Calculations on VGe2 (vanadium germanide) in I4/mmm, tetragonal with r2SCAN yield an incompressibility of 146 GPa.
Calculations on Hg3STe2 in P63mc, hexagonal with Stillinger-Weber (force field) yield an incompressibility of 49 GPa.
Calculations on GaAlPSb in R3m, rhombohedral with PBEsol yield an incompressibility of 66 GPa.
Calculations on HfAu4 in I4/m with PBEsol yield an incompressibility of 177 GPa.
Calculations on Ti2Ru2C3N in Cmmm, orthorhombic with PET-MAD-S 1.6 (machine-learned potential) yield an incompressibility of 248 GPa.
Calculations on Cu5InSb (copper indium antimonide) in P4/mmm, tetragonal with PET-OMat-S (machine-learned potential) yield an incompressibility of 95 GPa.
With LDA, we obtain for the In-Sn compound InSn7 in I-42m, tetragonal an incompressibility of 56 GPa.
Calculations on PbGeTeO6 in P312, trigonal with SevenNet-0 (machine-learned potential) yield an incompressibility of 95 GPa.
Calculations on MgInAlSe3S in P1 with PET-OMAD-S (machine-learned potential) yield an incompressibility of 31 GPa.
With PBEsol, we obtain for Rb2MgI3Cl in Immm, orthorhombic an incompressibility of 17 GPa.
With PBEsol, we obtain for Cu2ScAlCl8 in C2 (remark: doubtful: it relaxed to a cell whose proportions differ from the given one's by over 8%) an incompressibility of 7 GPa.
Calculations on MgAg2Te2 (magnesium silver telluride) in P-3m1, trigonal with LDA yield an incompressibility of 63 GPa.